First-principles data

| Compound | Space group | Case | Theory | Remark | Result | expt. |
|---|---|---|---|---|---|---|
| Hf3TiIn2Al2 | I4mm | - | r2SCAN | - | volume per atom 19 Å3/atom | - |
| Sc2ZrCoCu2Al3 | Amm2 | (010) surface, 5.7 Å film | PBEsol | - | DOS within ~0.2 eV of E_F 0.940 states/eV per atom | - |
| MgI2 | P3m1 | - | PET-OMAD-S+D3(BJ) (machine-learned potential) | - | heat of formation -1.4 eV atom⁻¹ | MgI2 (P-3m1): formation enthalpy -84.8 kcal/mol |
| Cs2Cu2Cd2Se3S | Cm | - | HSE06 | - | calculated band-gap energy 2.8 eV | - |
| SrAl2Te4 | - | thin (100)-oriented layer, ~12 Å thick, indexed on the ordered crystal's axes, outermost Te replaced by S | PBEsol | - | ionization energy 5.4 eV | - |
| cesium hexafluoroaurate | R-3, No. 148 | (11-20)-oriented surface, 11.9 Å thick layer | HISS | - | calculated band-gap energy 5.5 eV | - |
| Rh3Sn4 | R-3m, No. 166 | - | PBEsol | - | heat of formation -0.4 eV atom⁻¹ | - |
| NpNi2Si2 | I4/mmm, No. 139 | - | PBEsol | - | DOS within ~0.4 eV of E_F 1.685 states/eV per atom; largest on-site spin moment 3.219 Bohr magnetons | - |
| La3Ga3Al8 | Immm, No. 71 | Zn_Ga defect (12-fold site), 1 in every 9 substituted | r²SCAN+SOC | - | DOS within ~0.4 eV of E_F 0.311 states/eV per atom | - |
| plutonium oxychloride | P4/nmm, No. 129 | - | PBEsol | - | largest on-site spin moment 4.285 Bohr magnetons | - |
| ZrCo4P2 | P4_2/mnm, No. 136 | (001)-oriented surface, 7.0 Å thick layer | r2SCAN | doubtful | surface energy γ 2.3 J/m² | - |
| Nb4MoGe3 | I4/mcm | (101) surface, 6.8 Å film | HISS | doubtful: it includes the strain energy of another functional's geometry | surface energy γ 2.2 J/m² | - |
| BaAuZnIn | R3m, No. 160 | Ge_In defect, 1 in every 8 substituted | PBEsol | - | DOS within ~0.4 eV of E_F 0.628 states/eV per atom | - |
| Fe4ZnGa | C2/m, No. 12 | (110)-oriented surface, 10.5 Å thick layer | r2SCAN | doubtful: the result may have an error that comes from the set-up or the analysis | largest on-site spin moment 2.959 Bohr magnetons | - |
| Sn3Si5Ge8 | R3m, No. 160 | P_Ge defect (site 4 of 8), with 12.5% phosphorus | r2SCAN | - | lattice parameter a 4.087 Å; lattice parameter c 78.46 Å; avg. dopant–NN distance (4 neighbors) 2.369 Å; relative change in volume per atom -1.359 % | - |
| Ga2AsSb | I-42d | Se substituting for As, 1 in 8 | r2SCAN | doubtful | substitutional energy 0.5 eV | - |
| Li2MgCoF6 | R3, No. 146 | neutral V_Li defect (3-fold site), 40-atom host supercell | PBEsol | - | net spin magnetic moment per cell 13 Bohr magnetons; largest on-site spin moment 2.796 Bohr magnetons | - |
| InGaAl3As5 | Cm, No. 8 | - | PBEsol | - | directionally averaged hole effective mass (harmonic mean) 0.175 m_e; modulus of rigidity (Hill average) 37.10 GPa; aggregate Young's modulus Y (VRH) 94.17 GPa; isotropic Poisson ratio (VRH) 0.269; theoretical Vickers hardness (H_v, empirical model) 5.603 GPa | - |
| Al7P6As | R3m | neutral Al vacancy (site 2 of 7), 56-atom cell, from the pure elements | r²SCAN+rVV10 | doubtful: it includes the strain energy of another functional's geometry | E_form 5.2 eV | - |
| Sn5Si3Ge8 | Pm, No. 6 | - | r2SCAN | - | heat of formation 0.1 eV atom⁻¹ | - |
| Ba4SrGaAl5 | P-6m2, No. 187 | In_Ga defect, 1 in every 4 substituted | TM | - | DOS within ~0.4 eV of E_F 0.658 states/eV per atom | - |
| FePd2Ni6 | C2/m, No. 12 | (100)-oriented surface, 10.2 Å thick layer | HISS | doubtful: it includes the strain energy of another functional's geometry | surface energy γ 1.3 J/m² | - |
| AgSb3 | R-3m, No. 166 | (10-10)-oriented surface, 12.1 Å thick layer | r2SCAN | - | vacuum work function 4.3 eV | - |
| TiCr2Pt9 | P4/mmm | V substituting for Cr, 1 in 8 | PBEsol | - | DOS within ~0.4 eV of E_F 0.848 states/eV per atom; degree of spin polarisation around E_F 52.15 %; net spin magnetic moment per cell 20.64 Bohr magnetons; largest on-site spin moment 2.930 Bohr magnetons | - |
| PbClBr | Pnma, No. 62 | (110)-oriented surface, 7.8 Å thick layer | HSE06 | - | ionization energy 7.4 eV | - |
| Rh2PdSb | I4/mmm, No. 139 | neutral V_Pd defect, 32-atom supercell, elemental reference states | PBEsol | - | E_form 0.5 eV | - |
| Ta3Nb3AsP5 | P1, No. 1 | Ti_Ta defect (next to 4 As and 2 P), 1 in every 12 substituted | PET-MAD-S 1.6 (machine-learned potential) | - | substitutional energy -0.8 eV | - |
| MgHf4N5 | I4/m, No. 87 | neutral H_i defect, 30-atom host supercell | PBEsol | - | DOS within ~0.4 eV of E_F 0.198 states/eV per atom | - |
| AuSnSb | P2_13, No. 198 | (001)-oriented surface, 10.0 Å thick layer | TM | - | vacuum work function 4.4 eV | - |
| NaTl2CrCl6 | P-3m1, No. 164 | (11-20)-oriented surface, 10.3 Å thick layer | HSE06 | - | surface energy γ 0.1 J/m² | - |
| Ti4N3 | I4/mmm, No. 139 | neutral V_N defect (site 1 of 2), 35-atom host supercell | HSE12 | - | DOS within ~0.4 eV of E_F 0.385 states/eV per atom | - |
| cesium lead bromide | Cmcm, No. 63 | Se_Br defect (4-fold site), 1 in every 18 substituted | r²SCAN+rVV10 | - | calculated width of the largest electronic gap close to E_F 2.355 eV; calculated energy of the lowest unoccupied state relative to the highest occupied state 0.000 eV | - |